Computed values

- PtTi2 (I4/mmm, #139): DFT (r2SCAN) heat of formation -0.77 eV per atom
- CuRu2Hf (P4/mmm, #123): DFT (r2SCAN) lattice parameter along the a axis 3.916 Å, unit cell dimension c 3.800 Å, theoretical density 12.66 g cm⁻³, mean nearest-neighbour (NN) spacing 2.728 Å, mean bond length at the Ru site for 12-fold coordination 2.742 Å
- Sc2MgO (R-3m, #166): DFT (r2SCAN) lattice parameter along the a axis 3.229 Å, unit cell dimension c 22.92 Å, theoretical density 3.135 g cm⁻³, mean nearest-neighbour (NN) spacing 2.468 Å, mean bond length at the Mg site for 12-fold coordination 3.219 Å
- Ag4InGa (Amm2), 1 + 1 superlattice: DFT (r2SCAN) atomic volume 18.0 Å^3/atom
- scandium(III) selenide, atomically thin sheet, two layers, parallel, Se over Sc: r2SCAN+D3(BJ) VBM depth below vacuum 6.65 eV
- GaAlCo2Ir2FeHf (P-4m2, #115), 1 + 1 superlattice: hybrid DFT (HSE06) density of states within about 0.4 eV of the Fermi energy 0.146 states/eV per atom, spin polarization ratio near the Fermi energy 89.02 %, largest atomic spin magnetic moment 3.443 μB
- WTi (Pm-3m, #221): DFT (PBEsol) power reflection coefficient at 589 nm 49.13 %, 589 nm extinction coefficient 2.755, n(193 nm) 0.904, 193 nm extinction coefficient 2.762
- alpha-titanium: DFT (r2SCAN) lattice parameter along the a axis 2.936 Å, unit cell dimension c 4.634 Å, theoretical density 4.594 g cm⁻³, mean nearest-neighbour (NN) spacing 2.871 Å, mean bond length at the Ti site for 12-fold coordination 2.904 Å; vs observed: a = 2.95 Å (α, hexagonal), density 4.54 g/cm³ (hexagonal)
- Sb2SSe2, atomically thin sheet, two layers, parallel, Se over Se: HSE06+D3 computed minimum direct band gap 0.936 eV, adhesion energy between the two layers 0.159 J/m2
- PdPtSi (P4/nmm, #129): DFT (PBEsol) heat of formation -0.68 eV per atom
- GaZnPd4Zr2 (P-3m1, #164), 1 + 1 superlattice: DFT (PBEsol) density of states within about 0.4 eV of the Fermi energy 0.578 states/eV per atom
- calcium stannate (Cmcm, #63): DFT (PBEsol) CBM effective mass 0.32 m_0